Compound  Space group  Theory  Result  measured
Ge₂ICl₇  Cm, monoclinic  rev-vdW-DF2  density 2.73 g/cm³; energy above competing phases 12 meV/atom  -
hexagonal Li₂O₂  -  r²SCAN  density 2.39 g/cm³; energy above competing phases -34 meV/atom; cohesive energy 3.74 eV/atom  density = 2.31 g/cm³